Simulation summary

Compound & Symmetry & Method & Result \\
\hline
defect pyrochlore lead metastannate & - & r²SCAN & absorptive part of the interband relative permittivity at 3 eV 2.5; absorptive part of the interband relative permittivity at 5 eV 4.3 \\
rhombohedral Ca2NiZn & R3m & r2SCAN+rVV10 & absorptive part of the interband relative permittivity at 3 eV 4.5; absorptive part of the interband relative permittivity at 5 eV 2.2 \\
monoclinic Nb2Pd5Pt5 & C2/m & r²SCAN & absorptive part of the interband relative permittivity at 0.5 eV 84; absorptive part of the interband relative permittivity at 0.75 eV 67; absorptive part of the interband relative permittivity at 1 eV 53; absorptive part of the interband relative permittivity at 1.25 eV 48; absorptive part of the interband relative permittivity at 1.5 eV 47; absorptive part of the interband relative permittivity at 2 eV 37 \\
monoclinic CaLaPdGe2 & C2/m & r²SCAN & absorptive part of the interband relative permittivity at 3 eV 12; absorptive part of the interband relative permittivity at 5 eV 7.5 \\
trigonal HfZr3As4 & P3m1 & r²SCAN & absorptive part of the interband relative permittivity at 3 eV 11; absorptive part of the interband relative permittivity at 5 eV 9.9 \\
monoclinic IrPd2Ga8 & C2/m & r²SCAN & absorptive part of the interband relative permittivity at 3 eV 16; absorptive part of the interband relative permittivity at 5 eV 9.2 \\
orthorhombic Sc9Ni5Ge8 & Immm & r²SCAN & absorptive part of the interband relative permittivity at 3 eV 12; absorptive part of the interband relative permittivity at 5 eV 10 \\
Y2RhAuGa4 & Amm2 & r²SCAN & absorptive part of the interband relative permittivity at 3 eV 15; absorptive part of the interband relative permittivity at 5 eV 9.6 \\